CaAg (Pm-3m) | HSE12s+SOC | elastic constant C44 16.83 GPa | Voigt-Reuss-Hill Poisson ratio ν_VRH 0.300 | vL (polycrystal) 3.401 km/s | polycrystalline transverse sound velocity 1.818 km/s | Debye temperature ΘD from the average sound velocity 202.0 K
rhombohedral Nb3Mo3PbGe (niobium molybdenum lead germanide) (R3) | PET-OMAD-S (machine-learned potential) | elastic constant C44 92.02 GPa | Voigt-Reuss-Hill Poisson ratio ν_VRH 0.308 | vL (polycrystal) 5.315 km/s | polycrystalline transverse sound velocity 2.802 km/s | Debye temperature ΘD from the average sound velocity 364.5 K
tetragonal KNaCdSnS4 (I-4) | PET-OMat-S (machine-learned potential) | elastic constant C44 12.46 GPa | Voigt-Reuss-Hill Poisson ratio ν_VRH 0.343 | vL (polycrystal) 3.276 km/s | polycrystalline transverse sound velocity 1.601 km/s | Debye temperature ΘD from the average sound velocity 176.1 K
Y2PdCu3Ga4 (P-4m2) | PET-OMat-S (machine-learned potential) | elastic constant C44 47.82 GPa | Voigt-Reuss-Hill Poisson ratio ν_VRH 0.339 | vL (polycrystal) 4.396 km/s | polycrystalline transverse sound velocity 2.167 km/s | Debye temperature ΘD from the average sound velocity 279.1 K
rhombohedral Cr2SnC (chromium tin carbide) (R3m) | MACE-MPA-0 (machine-learned potential) | elastic constant C44 11.42 GPa | Voigt-Reuss-Hill Poisson ratio ν_VRH 0.402 | vL (polycrystal) 4.270 km/s | polycrystalline transverse sound velocity 1.730 km/s | Debye temperature ΘD from the average sound velocity 248.1 K
tetragonal Ti4Cu3 intermetallic (I4/mmm) | EAM (force field) | elastic constant C44 74.51 GPa | Voigt-Reuss-Hill Poisson ratio ν_VRH 0.354 | vL (polycrystal) 5.089 km/s | polycrystalline transverse sound velocity 2.416 km/s | Debye temperature ΘD from the average sound velocity 326.5 K
Ca4P2BrI (R-3m) | PET-MAD-S 1.6 (machine-learned potential) | elastic constant C44 21.45 GPa | Voigt-Reuss-Hill Poisson ratio ν_VRH 0.246 | vL (polycrystal) 4.592 km/s | polycrystalline transverse sound velocity 2.664 km/s | Debye temperature ΘD from the average sound velocity 288.1 K
trigonal CoCuAl intermetallic (P3m1) | PET-OMat-S (machine-learned potential) | elastic constant C44 60.96 GPa | Voigt-Reuss-Hill Poisson ratio ν_VRH 0.313 | vL (polycrystal) 5.557 km/s | polycrystalline transverse sound velocity 2.901 km/s | Debye temperature ΘD from the average sound velocity 414.6 K
rhombohedral Cd5Hg2Se7 (cadmium mercury selenide) (R3m) | Stillinger-Weber (force field) | elastic constant C44 24.70 GPa | Voigt-Reuss-Hill Poisson ratio ν_VRH 0.281 | vL (polycrystal) 3.716 km/s | polycrystalline transverse sound velocity 2.052 km/s | Debye temperature ΘD from the average sound velocity 224.7 K
tetragonal Ba5Pt2Sn intermetallic (I4/mcm) | r²SCAN | elastic constant C44 13.69 GPa | Voigt-Reuss-Hill Poisson ratio ν_VRH 0.327 | vL (polycrystal) 2.550 km/s | polycrystalline transverse sound velocity 1.294 km/s | Debye temperature ΘD from the average sound velocity 129.5 K
rhombohedral Be4CdSe2Te3 (R3m) | PET-OMat-S (machine-learned potential) | elastic constant C44 27.64 GPa | Voigt-Reuss-Hill Poisson ratio ν_VRH 0.254 | vL (polycrystal) 4.412 km/s | polycrystalline transverse sound velocity 2.534 km/s | Debye temperature ΘD from the average sound velocity 295.0 K
tetragonal ordered Mg0.5Cd0.5Te (P4/mmm) | MACE-MPA-0 (machine-learned potential) | elastic constant C44 18.71 GPa | Voigt-Reuss-Hill Poisson ratio ν_VRH 0.298 | vL (polycrystal) 3.498 km/s | polycrystalline transverse sound velocity 1.878 km/s | Debye temperature ΘD from the average sound velocity 205.2 K
Ag8Tl (I4/mmm) | PET-MAD-S 1.6 (machine-learned potential) | elastic constant C44 32.52 GPa | Voigt-Reuss-Hill Poisson ratio ν_VRH 0.364 | vL (polycrystal) 3.136 km/s | polycrystalline transverse sound velocity 1.452 km/s | Debye temperature ΘD from the average sound velocity 184.7 K
NiGeO3 (R-3), R-3 order with 62% unlike pairs | GGA-PBEsol (remark: not the ground state) | elastic constant C44 73.07 GPa | maximum phonon frequency at Γ (simulation cell) 658.8 1/cm | largest on-site spin moment 1.544 Bohr magnetons | total energy with respect to the R-3 configuration with 25% unlike-atom pairs 115.7 meV per atom | Voigt-Reuss-Hill Poisson ratio ν_VRH 0.330 | vL (polycrystal) 6.884 km/s
tetragonal Hf4TaC5 (hafnium tantalum carbide) (I4/m) | PET-OMat-S (machine-learned potential) | elastic constant C44 161.9 GPa | Voigt-Reuss-Hill Poisson ratio ν_VRH 0.205 | vL (polycrystal) 6.138 km/s | polycrystalline transverse sound velocity 3.737 km/s | Debye temperature ΘD from the average sound velocity 533.5 K
tetragonal Na2FeSnSe4 (sodium iron tin selenide) (I-4) | MACE-MPA-0 (machine-learned potential) (remark: not the ground state) | elastic constant C44 11.21 GPa | maximum phonon frequency at Γ (simulation cell) 211.8 1/cm | Voigt-Reuss-Hill Poisson ratio ν_VRH 0.395 | vL (polycrystal) 2.811 km/s | polycrystalline transverse sound velocity 1.172 km/s | Debye temperature ΘD from the average sound velocity 128.8 K
tetragonal VNi3Se4 (vanadium nickel selenide) (P-42m) | PET-OMat-S (machine-learned potential) | elastic constant C44 5.22 GPa | Voigt-Reuss-Hill Poisson ratio ν_VRH 0.381 | vL (polycrystal) 3.074 km/s | polycrystalline transverse sound velocity 1.349 km/s | Debye temperature ΘD from the average sound velocity 168.4 K
tetragonal Cs2Sr2PAs (P4mm) | MACE-MPA-0 (machine-learned potential) | elastic constant C44 4.48 GPa | Voigt-Reuss-Hill Poisson ratio ν_VRH 0.307 | vL (polycrystal) 2.684 km/s | polycrystalline transverse sound velocity 1.415 km/s | Debye temperature ΘD from the average sound velocity 138.3 K
tetragonal Na2SiMoN4 (I-4) | PET-OMat-S (machine-learned potential) | elastic constant C44 64.33 GPa | Voigt-Reuss-Hill Poisson ratio ν_VRH 0.247 | vL (polycrystal) 6.573 km/s | polycrystalline transverse sound velocity 3.812 km/s | Debye temperature ΘD from the average sound velocity 525.4 K
Zr8Ru3Pd (P4/mmm), on the lattice of Ti8Ru3Pd | PET-OMat-S (machine-learned potential) | elastic constant C44 117.2 GPa | Voigt-Reuss-Hill Poisson ratio ν_VRH 0.350 | vL (polycrystal) 6.481 km/s | polycrystalline transverse sound velocity 3.114 km/s | Debye temperature ΘD from the average sound velocity 417.9 K
tetragonal Cd4SnS5 (cadmium tin sulfide) (I4/mmm) | MACE-MPA-0 (machine-learned potential) | elastic constant C44 23.96 GPa | Voigt-Reuss-Hill Poisson ratio ν_VRH 0.318 | vL (polycrystal) 4.219 km/s | polycrystalline transverse sound velocity 2.178 km/s | Debye temperature ΘD from the average sound velocity 260.6 K
rhombohedral TaMo2C2 (tantalum molybdenum carbide) (R-3m) | SevenNet-l3i5 (machine-learned potential) | elastic constant C44 110.3 GPa | Voigt-Reuss-Hill Poisson ratio ν_VRH 0.343 | vL (polycrystal) 6.250 km/s | polycrystalline transverse sound velocity 3.054 km/s | Debye temperature ΘD from the average sound velocity 443.5 K
tetragonal CaGa2Sb (calcium gallium antimonide) (P4/mmm) | SevenNet-l3i5 (machine-learned potential) | elastic constant C44 15.58 GPa | Voigt-Reuss-Hill Poisson ratio ν_VRH 0.370 | vL (polycrystal) 3.373 km/s | polycrystalline transverse sound velocity 1.532 km/s | Debye temperature ΘD from the average sound velocity 178.5 K
tetragonal Cs2CdGeO4 (I-4) | MACE-MPA-0 (machine-learned potential) | elastic constant C44 16.12 GPa | Voigt-Reuss-Hill Poisson ratio ν_VRH 0.353 | vL (polycrystal) 3.475 km/s | polycrystalline transverse sound velocity 1.657 km/s | Debye temperature ΘD from the average sound velocity 202.5 K